First-principles data

Cl-terminated Si(100)-(2×1), one Cl per surface dimer atom, MoCl5 adsorbed, 1.18 nm² surface unit cell
functional: r²SCAN+rVV10
remark: not checked against measurements
ΔE_ads for the molecularly adsorbed state (negative = stable): -0.40 eV

native-oxide model for ruthenium consisting of a disordered RuO2 layer on Ru(0001) with 3.8 OH per square nanometre, reaction O-[C3H9Si]* + Ru(EtCp)2 → O-Ru(EtCp)* + [C3H9Si]EtCp (Ru(EtCp)2 = bis(ethylcyclopentadienyl)ruthenium) at a full inhibitor layer of (dimethylamino)trimethylsilane (bound by SiMe3(NMe2) + H* → SiC3H9* + C2H7N; 2.5 per nm²), surface cell area 1.57 nm², p = 10 Pa
functional: transition-state theory on rev-vdW-DF2//r²SCAN+rVV10
remark: not checked against measurements; from a constrained structure, not a true saddle; its electronic state is in doubt; one patch of a glass that a learned potential made; the final products' energy is unknown; with estimated vibrations
log10 of the site-normalized net reaction rate in s⁻¹ at 150 °C, with competing channels neglected: -46.8
log10 of the site-normalized net reaction rate in s⁻¹ at 250 °C, with competing channels neglected: -38.0
log10 of the site-normalized net reaction rate in s⁻¹ at 350 °C, with competing channels neglected: -32.0